With HSE06-D3(BJ)//r²SCAN+rVV10, we obtain for the reaction O-HfCl3* + MeOH → O-HfCl2(OMe)* + HCl (co-reactant's ligand exchange; following O-H* + HfCl4 → O-HfCl3* + HCl; the grafted Hf is bonded to one O and one OH of the surface) on α-cristobalite SiO2(101) with 4.9 single silanols per nm² (1.63 nm² cell) (remark: r2SCAN+rVV10 missed its lab check on barriers) an activation energy from the adsorbed state of 1.06 eV, an apparent activation energy (TS relative to the separated reactants) of -0.04 eV, a reverse activation energy from the adsorbed products of 0.11 eV and an effective energy barrier including the desorption step (largest climb from any state to any later state) of 1.31 eV.

Calculations on an O atom (bonded to 1 In, 1 Ga and 2 Zn; 2.83 Å from the defect) at an O vacancy holding two H (charge +2; as one H on metal and a hydroxyl; the missing O was bonded to 3 In and 1 Zn; nearest metals In at 2.0 Å, In at 2.3 Å, In at 2.4 Å, Zn at 2.4 Å and Zn at 3.0 Å) in amorphous InGaZnO4 (a-InGaZnO4) with r2SCAN (remark: such values missed their lab check; a learned potential made the glass) yield a ¹⁷O quadrupole coupling C_Q (eQV_zz/h) of 4.09 MHz and an asymmetry ηQ of the quadrupole coupling tensor of 0.29.